Simulation summary

InGaZnO4 in P2/m, defect pair of In-site Hf and interstitial O, spin-1/2 center of net charge +2 and roughly Cs symmetry, at the In position an average of 2.19 Å from 6 O atoms, row-wise Ga/Zn order by r2SCAN on HSE06 geometries => combined contribution of all gallium atoms to the net spin magnetisation 0.00 electrons, combined contribution of all hafnium atoms to the net spin magnetisation -0.01 electrons, combined contribution of all indium atoms to the net spin magnetisation 0.01 electrons, combined contribution of all oxygen atoms to the net spin magnetisation 0.99 electrons, combined contribution of all zinc atoms to the net spin magnetisation 0.00 electrons
wet-etch step in which aqueous HF2⁻ breaks the Nb-O bond of the Nb2O5 cluster model NbO(OH)2-ONbO(OH)2, 3 extra explicit H2O, [etchant] = 1 M, incoming ligand coordinates to the metal first by ωB97M-V/SMD//B3LYP-D4 (remark: this method missed its lab check; the metal has fewer neighbors than in many solids, so may react far more easily than its film; the metal may hold too few waters; ωB97M-V's barriers on metals are below measured ones; forms with a further bridge, which can be much lower, were left out) => Δ‡G at 25 °C (greatest increase from the reactants or any preceding local minimum) 46.4 kJ mol⁻¹, log10(k_Eyring/s⁻¹) per bond at 25 °C with 1 mol/L etchant 4.7